Within DFT-PBEsol, Pb4CdS5 (I4) is found to have a harmonic average of the effective mass of holes over crystal directions of 0.319 m_0, a polycrystalline shear modulus in the Voigt-Reuss-Hill approximation of 26.77 GPa, a VRH-averaged elastic modulus E of 69.44 GPa, a second-order elastic constant C11 of 118.8 GPa and a second-order elastic constant C12 of 43.49 GPa.
Ti2W5C3N4 (P3m1) was studied in DFT-PBEsol, where its compression modulus equals 354 GPa.
Within DFT (LDA), neutral Sn on the Hg site (Sn_{Hg}) in SnHgSe2 (R3m) (28-atom supercell, referenced to the pure elements) (remark: doubtful: it includes the strain energy of another functional's geometry) is found to have a formation enthalpy of -1.30 eV.
Within HISS, a (100) slab of Ga5N2P2As (Imm2) (7.3 Å thin film) is found to have an ionization potential of 5.26 eV.